Computed values

Calculations on monoclinic Mo3WS6Te2 (Pm, no. 6) with PBE+D3(BJ) (remark: doubtful: the gap is so narrow that the bands may be inverted) yield a CBM effective mass of 0.63 mₑ.

With LDA, we obtain for hexagonal In2SeS (P6_3mc, no. 186) a CBM effective mass of 0.08 mₑ.

Calculations on orthorhombic ZrHfPbBaO6 (Pmmm, no. 47) with PBE (remark: doubtful) yield a CBM effective mass of 0.66 mₑ.

Calculations on KNa3In4Te8 (P422) with PBEsol yield a CBM effective mass of 0.21 mₑ.

With PBEsol+D3, we obtain for ZnGeCl6 (C2) (remark: doubtful) a CBM effective mass of 1.20 mₑ.

Calculations on Cs2SnCl2I4 (I4/mmm) with PBEsol yield a CBM effective mass of 0.29 mₑ.

With PBEsol, we obtain for monoclinic SnSi2GeO8 (C2, no. 5) a CBM effective mass of 0.60 mₑ.

With PBE, we obtain for cubic BaTiO3 (Pm-3m) a CBM effective mass of 0.61 mₑ. As measured, BaTiO3 (P4mm) has an electron mass of 6.5 m_e (n-type).

With rev-vdW-DF2, we obtain for a nanosheet of rhombohedral HfSnO3 (R-3, no. 148) (2 ML) a CBM effective mass of 0.99 mₑ.

Calculations on rhombohedral ZrHf2La4O12 (R-3, no. 148) with PBEsol yield a CBM effective mass of 2.22 mₑ.

Calculations on monoclinic As4P3Br3 (Cm, no. 8) with LDA yield a CBM effective mass of 0.29 mₑ.

Calculations on KNaLi6Pb2O8 (P1) with AM05 yield a CBM effective mass of 0.44 mₑ.

Calculations on a nanosheet of tellurantimony (Sb2Te3) (1 layer thick) with LDA yield a CBM effective mass of 0.09 mₑ.

With optB88-vdW, we obtain for a nanosheet of monoclinic ZrHfS4 (C2/m, no. 12) (2 ML) (remark: doubtful) a CBM effective mass of 0.51 mₑ.

Calculations on rhombohedral ZnSiCS (R3m, no. 160) with PBEsol+D3(BJ) yield a CBM effective mass of 0.31 mₑ.

With r²SCAN, we obtain for triclinic H5As2PO10 (P-1, no. 2) a CBM effective mass of 0.56 mₑ.

Calculations on Zr2PbSiO8 (I-4m2) with PBEsol yield a CBM effective mass of 0.73 mₑ.

Calculations on monoclinic Sn2MgGeO4 (Pm, no. 6) with optB88-vdW yield a CBM effective mass of 0.41 mₑ.

Calculations on a nanosheet of monoclinic H4MgCdO4 (C2/m, no. 12) (2 ML) with PBEsol+D3(BJ) yield a CBM effective mass of 0.38 mₑ.

With WC, we obtain for a nanosheet of MoW2S4Se2 a CBM effective mass of 0.39 mₑ.

With PBEsol, we obtain for orthorhombic AuAgCs2O2 (Fmmm, no. 69) a CBM effective mass of 0.34 mₑ.

With PBEsol+D3(BJ), we obtain for orthorhombic Pb2Cs2Cl5F (Amm2, no. 38) a CBM effective mass of 0.31 mₑ.

With r²SCAN+rVV10, we obtain for monoclinic PtZrS2Se2 (Pm, no. 6) a CBM effective mass of 0.39 mₑ.

With rev-vdW-DF2, we obtain for a nanosheet of monoclinic SnGeS2 (P2_1/m, no. 11) (2 ML) a CBM effective mass of 0.25 mₑ.

Calculations on tetragonal HfSiO4 (I4_1/amd, no. 141) with LDA (remark: doubtful) yield a CBM effective mass of 3.03 mₑ.

Calculations on a nanosheet of rhombohedral PbSiCS (R3m, no. 160) (2 ML) with r²SCAN (remark: doubtful: the differences between the cells may be largely numerical noise or rounding) yield a CBM effective mass of 0.24 mₑ.

Calculations on rhombohedral Sn2ZnCdO6 (R3, no. 146) with PBEsol yield a CBM effective mass of 0.14 mₑ.

Calculations on In2GaAl3Sb6 (C2) with PBE yield a CBM effective mass of 0.02 mₑ.

Calculations on rhombohedral GeSb2SeTe3 (R3m, no. 160) with r²SCAN+rVV10 (remark: doubtful) yield a CBM effective mass of 0.15 mₑ.

Calculations on monoclinic Sn2Hf2S3Se5 (Cm, no. 8) with r²SCAN+D3(BJ) yield a CBM effective mass of 0.76 mₑ.

Calculations on cubic Al4YLa3O12 (Im-3m, no. 229) with PBEsol yield a CBM effective mass of 0.52 mₑ.

With SCAN, we obtain for a nanosheet of orthorhombic SnGeSe2 (Pmc2_1, no. 26) (1 layer thick) a CBM effective mass of 0.41 mₑ.